{"formula": "SrHfSi₃O₉", "sg": "P6̄c2", "xc": "HSE06", "electronic permittivity": 2.70, "refractive index": 1.64, "birefringence": 0.011, "reflectance below the gap": 0.059, "electronic polarisability [Å³ per formula unit]": 16.4}
{"formula": "Nd₃MnAlS₇", "sg": "P6₃", "case": "at 600 K", "xc": "r2SCAN", "frequency below which heat is carried (50%) [cm-1]": 36, "frequency below which heat is carried (90%) [cm-1]": 77}
{"formula": "clinopyroxene CaMgSi₂O₆", "case": "at 600 K", "xc": "r2SCAN", "frequency below which heat is carried (50%) [cm-1]": 105, "frequency below which heat is carried (90%) [cm-1]": 461}
{"formula": "CaIrO₃", "sg": "Pnma", "xc": "r2SCAN", "nearest neighbours (Ir–O) [Å]": 2.01, "nearest neighbours (Ca–O) [Å]": 2.26}